Calculated properties

When Ba(NH3)2(BH4)2 (space group Pnc2) is calculated with r2SCAN and r2SCAN+rVV10, the largest purely electronic Pockels coefficient rel is 0.12 pm/V.
We ran r2SCAN meta-GGA on Ba3O4Sn (space group Pmn21) and found that its largest purely electronic Pockels coefficient rel is 0.51 pm/V.
We ran r2SCAN and r2SCAN+rVV10 on Ag2BaSSe3Si (space group Cm) and found that its largest purely electronic Pockels coefficient rel is 1.36 pm/V.
When BrLi10N3 (space group P-6m2) is calculated with r2SCAN meta-GGA, the largest purely electronic Pockels coefficient rel is 0.15 pm/V.
We ran r2SCAN and r2SCAN+rVV10 on NbO10V3 (space group P-4m2) and found that its largest purely electronic Pockels coefficient rel is 0.08 pm/V.
We ran r2SCAN meta-GGA on F6O6Sb4Zn3 (space group I-43m) and found that its largest purely electronic Pockels coefficient rel is 0.48 pm/V and its refractive index is 1.863.
When O3PbZr (space group Amm2) is calculated with r2SCAN meta-GGA, the largest purely electronic Pockels coefficient rel is 0.87 pm/V.
We ran r2SCAN meta-GGA on BiGaO3 (space group P4mm) and found that its largest purely electronic Pockels coefficient rel is 1.06 pm/V.
We ran r2SCAN meta-GGA on CCsFO3Pb (space group P-6m2) and found that its largest purely electronic Pockels coefficient rel is 2.93 pm/V.
We ran r2SCAN meta-GGA on B4BiO12Sc3 (space group R32) and found that its largest purely electronic Pockels coefficient rel is 1.26 pm/V.
When HfO4Ti (space group I-4m2) is calculated with r2SCAN meta-GGA, the largest purely electronic Pockels coefficient rel is 1.83 pm/V.
When F7In3Si (space group Cm) is calculated with r2SCAN and r2SCAN+rVV10, the largest purely electronic Pockels coefficient rel is 3.27 pm/V.
We ran r2SCAN and r2SCAN+rVV10 on F6GaInSn (space group P3m1) and found that its largest purely electronic Pockels coefficient rel is 0.67 pm/V.
We ran r2SCAN meta-GGA on K3Na4Si3(BF4)F18 (space group Imm2) and found that its largest purely electronic Pockels coefficient rel is 0.15 pm/V.